Simulation summary

We ran r2SCAN+rVV10 on the 197Au Mössbauer parameters of Au1 Bi1 Sr1 (P63/mmc, No. 194) and found that its ΔEQ(Au) is 3.09 mm/s, its Vzz(Au) is 29.2 ×10²¹ V/m² and its quadrupole asymmetry parameter for gold is 0.00.
We ran r2SCAN+rVV10 on the 197Au Mössbauer parameters of As2 Au1 O1 Sr5 (Cmc21, No. 36) and found that its ΔEQ(Au) is 2.81 mm/s, its Vzz(Au) is 26.2 ×10²¹ V/m² and its quadrupole asymmetry parameter for gold is 0.26.
When the 193Ir Mössbauer spectrum of IrPt3Sn4 (P2/m) is calculated with r2SCAN, the ΔEQ(Ir) is -3.14 mm/s, the Vzz(Ir) is -20.2 ×10²¹ V/m² and the quadrupole asymmetry parameter for iridium is 0.21.
When the 193Ir Mössbauer parameters of Ir2 Mo1 Ta1 (I4/mmm, No. 139) is calculated with r2SCAN, the ΔEQ(Ir) is 0.55 mm/s, the Vzz(Ir) is 3.57 ×10²¹ V/m² and the quadrupole asymmetry parameter for iridium is 0.00.
We ran r2SCAN on the 197Au Mössbauer parameters of Au1 Ta2 (I4/mmm, No. 139) and found that its ΔEQ(Au) is -2.98 mm/s, its Vzz(Au) is -28.1 ×10²¹ V/m² and its quadrupole asymmetry parameter for gold is 0.00.
We ran r2SCAN+rVV10 on the 193Ir Mössbauer spectrum of SnIrSe4 (C2/m) and found that its ΔEQ(Ir) is -1.60 mm/s, its Vzz(Ir) is -10.3 ×10²¹ V/m² and its quadrupole asymmetry parameter for iridium is 0.14.
When the 193Ir Mössbauer parameters of Ge3 Ir2 La3 (Cmcm, No. 63) is calculated with r2SCAN, the ΔEQ(Ir) is 3.25 mm/s, the Vzz(Ir) is 21.1 ×10²¹ V/m² and the quadrupole asymmetry parameter for iridium is 0.01.
We ran r2SCAN on the 197Au Mössbauer parameters of Au1 Ir2 Ta2 (P4/mbm, No. 127) and found that its ΔEQ(Au) is 1.66 mm/s, its Vzz(Au) is 15.6 ×10²¹ V/m² and its quadrupole asymmetry parameter for gold is 0.00.
We ran r2SCAN on the 197Au Mössbauer parameters of Au1 Hf2 Nb2 (I4/mmm, No. 139) and found that its ΔEQ(Au) is -2.38 mm/s, its Vzz(Au) is -22.4 ×10²¹ V/m² and its quadrupole asymmetry parameter for gold is 0.00.
We ran r2SCAN on the 197Au Mössbauer parameters of Au1 Hf1 Pd1 (I4mm, No. 107) and found that its ΔEQ(Au) is -1.97 mm/s, its Vzz(Au) is -18.6 ×10²¹ V/m² and its quadrupole asymmetry parameter for gold is 0.00.
When the 197Au Mössbauer parameters of Ag4 Au4 Bi1 (I4/mmm, No. 139) is calculated with r2SCAN, the ΔEQ(Au) is -0.28 mm/s, the Vzz(Au) is -2.63 ×10²¹ V/m² and the quadrupole asymmetry parameter for gold is 0.14.
We ran r2SCAN on the 193Ir Mössbauer parameters of Ir2 Ru1 (Immm, No. 71) and found that its ΔEQ(Ir) is 0.11 mm/s, its Vzz(Ir) is 0.73 ×10²¹ V/m² and its quadrupole asymmetry parameter for iridium is 0.28.
We ran r2SCAN on the 193Ir Mössbauer parameters of Ir1 La4 Si1 (P21/m, No. 11) and found that its ΔEQ(Ir) is -4.16 mm/s, its Vzz(Ir) is -23.8 ×10²¹ V/m² and its quadrupole asymmetry parameter for iridium is 0.91.
When the 197Au Mössbauer parameters of Au2 Br6 Mn1 (C2/c, No. 15) is calculated with r2SCAN+rVV10, the ΔEQ(Au) is 2.00 mm/s, the Vzz(Au) is 17.6 ×10²¹ V/m² and the quadrupole asymmetry parameter for gold is 0.67.
When the 193Ir Mössbauer spectrum of La6IrSb2 (P-62m) is calculated with r2SCAN+rVV10, the ΔEQ(Ir) is 3.61 mm/s, the Vzz(Ir) is 23.0 ×10²¹ V/m² and the quadrupole asymmetry parameter for iridium is 0.33.
We ran r2SCAN on the 193Ir Mössbauer parameters of Al4 Ir2 Rh1 Ti1 (R-3m, No. 166) and found that its ΔEQ(Ir) is 0.28 mm/s, its Vzz(Ir) is 1.75 ×10²¹ V/m² and its quadrupole asymmetry parameter for iridium is 0.52.
We ran r2SCAN on the 197Au Mössbauer parameters of Au2 Ce1 La2 Si4 Zn2 (Immm, No. 71) and found that its ΔEQ(Au) is 3.17 mm/s, its Vzz(Au) is 29.7 ×10²¹ V/m² and its quadrupole asymmetry parameter for gold is 0.21.
We ran r2SCAN+rVV10 on the 193Ir Mössbauer spectrum of Y6Ir2Te3Se (C2/m) and found that its ΔEQ(Ir) is 1.84 mm/s, its Vzz(Ir) is 11.3 ×10²¹ V/m² and its quadrupole asymmetry parameter for iridium is 0.61.
We ran r2SCAN on the 197Au Mössbauer spectrum of ScAu2Sb (P4/mmm) and found that its ΔEQ(Au) is -0.73 mm/s, its Vzz(Au) is -6.53 ×10²¹ V/m² and its quadrupole asymmetry parameter for gold is 0.59.
When the 197Au Mössbauer spectrum of Y2CuAu (P21/m) is calculated with r2SCAN, the ΔEQ(Au) is 2.37 mm/s, the Vzz(Au) is 20.9 ×10²¹ V/m² and the quadrupole asymmetry parameter for gold is 0.66.
When the 193Ir Mössbauer parameters of Ir1 La3 Zn3 (C2/m, No. 12) is calculated with r2SCAN, the ΔEQ(Ir) is -3.92 mm/s, the Vzz(Ir) is -25.4 ×10²¹ V/m² and the quadrupole asymmetry parameter for iridium is 0.01.
When the 197Au Mössbauer parameters of Au1 Sr1 Zn11 (C2/m, No. 12) is calculated with r2SCAN, the ΔEQ(Au) is -0.26 mm/s, the Vzz(Au) is -2.44 ×10²¹ V/m² and the quadrupole asymmetry parameter for gold is 0.18.
We ran r2SCAN on the 193Ir Mössbauer parameters of Fe1 Ir1 O6 Sc1 (P-31c, No. 163) and found that its ΔEQ(Ir) is 0.53 mm/s, its Vzz(Ir) is 3.41 ×10²¹ V/m² and its quadrupole asymmetry parameter for iridium is 0.00.
When the 193Ir Mössbauer spectrum of TbIr4B4 (P42/n) is calculated with r2SCAN, the ΔEQ(Ir) is 2.00 mm/s, the Vzz(Ir) is 11.7 ×10²¹ V/m² and the quadrupole asymmetry parameter for iridium is 0.85.